Compound, Space group, Functional, Bulk modulus K [GPa]
Ba2Sr2Bi2O, "I4/mmm, #139", PBEsol+D3, 39
W2STe3, "P-3m1, #164", rVV10, 45
MgSc2Pd3, P4/mmm, GGA-PBEsol, 114
Ir2PdMg3, "Cmmm, #65", GGA-PBEsol, 139